First-principles data

GaAs/In0.25Al0.125Ga0.625As0.375P0.625 on GaAs(001) | HSE06 + spin-orbit coupling | CBM of In0.25Al0.125Ga0.625As0.375P0.625 relative to GaAs 0.239 eV | VBM of GaAs relative to In0.25Al0.125Ga0.625As0.375P0.625 0.287 eV | calculated Eg(GaAs) 1.30 eV | calculated Eg(In0.25Al0.125Ga0.625As0.375P0.625) 1.83 eV
RbAlF4(001) (P4/mbm) covered by ZrTe2(0001) (P-3m1) | r²SCAN+rVV10 with HSE06 band edges (remark: this method failed a lab check: a barrier's change between two metals on one substrate) | electron injection barrier 7.05 eV | hole injection barrier 2.61 eV
Ba contact on CdSe(10-10) | r²SCAN with HSE06 band edges (remark: this method failed a lab check: a barrier's change between two contacts on one III–V crystal; this method failed a lab check: a barrier's change between two nitrides or other such compounds on Si or Ge) | electron injection barrier -0.441 eV | hole injection barrier 1.86 eV
MoTe2(0001) (P63/mmc)/K2S3(110) (Cmc21) | r²SCAN+rVV10 | ideal work of separation 0.259 J/m2 | shortest interfacial contact distance 3.35 Å | interfacial dipole 0.552 eV
CeO2(110) (Fm-3m)/CaTiO3(100) (Pnma), coincidence cell 2 | r²SCAN+rVV10 | ideal work of separation 1.26 J/m2 | shortest interfacial contact distance 2.29 Å | interfacial dipole -1.51 eV
film of RbSmO2(0001) (R-3m) on La2O3(0001) (P-3m1), coincidence cell 2 | r²SCAN+rVV10 with HSE06 band edges (remark: 4f levels left out) | VBM of RbSmO2 relative to La2O3 3.78 eV | CBM of RbSmO2 relative to La2O3 3.39 eV
Ga2O3(100) (C2/m)/CuAlSe2(101) (I-42d) | r²SCAN+rVV10 | ideal work of separation 0.504 J/m2 | shortest interfacial contact distance 1.84 Å | interfacial dipole -1.32 eV
Fm-3m HfO2(111) on P42/mnm TiO2(100) | r²SCAN+rVV10 | ideal work of separation 1.64 J/m2 | shortest interfacial contact distance 1.79 Å | interfacial dipole -0.660 eV
film of MgB9N(0001) (R-3m) on AgCl(100) (Fm-3m) | r²SCAN+rVV10 with HSE06 band edges | VBM of MgB9N relative to AgCl 0.959 eV | CBM of MgB9N relative to AgCl 0.954 eV
SrCO3(001) (Pnma)/Ta3N5(001) (Cmcm) | r²SCAN+rVV10 | ideal work of separation 1.32 J/m2 | shortest interfacial contact distance 2.11 Å | interfacial dipole -2.29 eV
AlGeNi (F-43m) | r²SCAN | volume 14.6 Å³ per atom
Fd-3m C(110) on Im-3 CoSb3(110), fit 2 | r²SCAN+rVV10 | shortest interfacial contact distance 2.05 Å